Calculated properties

TM run on SeTe2 (P1), +0.5% biaxial strain in the (001) plane finished: computed band gap = 0.73 eV
HSE12 run on ordered Sn0.1Si0.9 (Imm2) finished: computed band gap = 0.91 eV
rev-vdW-DF2 run on AsLaRu2Si (I4mm), at 4 GPa finished: computed band gap = 0.00 eV
r2SCAN run on LiMg3Pt4Sc4 (P-1) finished: computed band gap = 0.00 eV
optPBE-vdW run on RuIrGeSi (Cmmm) finished: computed band gap = 0.00 eV
r2SCANh+SOC run on Sr3AsSb (Pmmn), on the lattice of Sr3AsBi finished: computed band gap = 1.58 eV
DD-r2SCANH+SOC run on RbKSrCaSb2 (Pmm2) finished: computed band gap = 2.54 eV
RS-DDH+SOC run on MoN6W2 (C222) finished: computed band gap = 1.23 eV
SCAN0 run on In2MgO6Sn (R3), +0.5% uniaxial strain along [1-100] finished: computed band gap = 4.51 eV
r2SCAN run on MgAgInTe3 (Cm) finished: computed band gap = 0.79 eV
HSE06 run on CaSSeSn (Pmm2) finished: computed band gap = 0.32 eV
vdW-DF3-opt2 run on Al3GaInN5 (R3m), +3% biaxial strain in the (0001) plane, other dimensions held finished: computed band gap = 1.23 eV
LDA+SOC run on MoVSe4 (P-6m2) finished: computed band gap = 0.00 eV
vdW-DF-cx run on YRhP (P-62m) finished: computed band gap = 0.00 eV
TPSSh run on AsFeS (P21/c), at 3 GPa finished: computed band gap = 1.30 eV [expt.: AsFeS (P21/c) at ambient pressure: band gap 0.78 eV]
r2SCAN run on BaSrAsBr (R3m) finished: computed band gap = 1.63 eV
HSE06 run on Ag4STe3Zr (Cm), on the lattice of Ag4TiTe3S finished: computed band gap = 2.14 eV
LDA run on B4Ga3P7 (I-4m2) finished: computed band gap = 0.24 eV
PBEsol run on Al2GaN4Sc (P-42m), -4.5% uniaxial strain along [001], other dimensions held finished: computed band gap = 3.10 eV
HSE06 run on Ge2HfW2Zr (I4mm) finished: computed band gap = 0.00 eV
HSE12s+SOC run on VW (R-3m), 4 + 4 superlattice finished: computed band gap = 0.00 eV
r2SCAN run on NbRh2 (Fd-3m) finished: computed band gap = 0.00 eV
TM run on C40 Ge2Ta, at 5 GPa finished: computed band gap = 0.00 eV [expt.: Ge2Ta (C40, P6222) at ambient pressure: band gap 0 eV (a metal, no gap)]
PBEsol run on NaAlAsH (P63mc), on the lattice of NaAlPH finished: computed band gap = 1.80 eV
LDA run on Ga4NP2As (R3m) finished: computed band gap = 0.00 eV
PBEsol run on AlInSrTe4 (P4/nbm), on the lattice of BaInAlTe4 finished: computed band gap = 0.78 eV
HSE06 run on Al3As4In3P2 (P3m1) finished: computed band gap = 1.33 eV
LDA run on STeW (R3m), -0.5% biaxial strain in the (0001) plane finished: computed band gap = 0.60 eV
PBEsol run on CGe3Pb2 (Imm2) finished: computed band gap = 0.00 eV
PBEsol+SOC run on LuPd2Sb2Zr (P-3m1), on the lattice of LaZrPd2Sb2 finished: computed band gap = 0.00 eV
HSE06 run on AsCl4FFr2O (I4mm), -2.4% uniaxial strain along [001], other dimensions held finished: computed band gap = 3.54 eV
HSE06 run on ordered Hf0.5Zr0.5O2 (Cmmm) finished: computed band gap = 5.19 eV